First-principles data

| Compound | System | Theory | Remark | Ta 4f XPS peak shift toward higher binding energy relative to the mean line of defect-free a-Ta2O5 at 3–5.5 Å from the metal [eV] | Ta 4f core-level shift in the initial-state approximation, referenced to the average over sites 3–5.5 Å from the metal in defect-free a-Ta2O5 [eV] | Final-state (screening) contribution to the Ta 4f binding-energy shift with respect to the mean peak position 3–5.5 Å from the metal in amorphous Ta2O5 without the defect [eV] |
|---|---|---|---|---|---|---|
| TiN(001)/a-Ta2O5/TiN(001) stack with 5.2 extra O atoms per nm² | Ta atom (bonded to 6 O at 1.87 to 2.18 Å; bonded to the added O; 3.2 Å into the amorphous Ta2O5 from the electrode's outer plane) at interstitial O (1.8 Å into the amorphous Ta2O5 from the electrode's outer plane) in a stack | PBEsol ΔSCF on r2SCAN geometries | atoms' shifts narrowly missed their lab check; one small model of the interface; includes a wider rearrangement of the stack; a final state screened by an electron from the metal, up to 1 eV under the poorly screened one; the shift's zero is unsure by a few tenths of an eV | -0.18 | 0.09 | -0.27 |